BaPbTiSnO6 (F-43m), -2.4% uniaxial strain along [001]
functional: DFT (PBE)
calculated band gap: 2.79 eV

HfSSe (P3m1), -4.5% uniaxial strain along [0001], other dimensions held
functional: r2SCAN meta-GGA
calculated band gap: 0.65 eV

TiO2 (Fd-3m), -1.6% uniaxial strain along [001]
functional: GW (G₀W₀@PBE)
calculated band gap: 5.35 eV
experiment: unstrained TiO2 (phase not stated): band gap 3.0 eV (298 K)

SiTeO4 (Cmmm, orthorhombic), under 10 GPa
functional: PBE+D3(BJ)
calculated band gap: 0.29 eV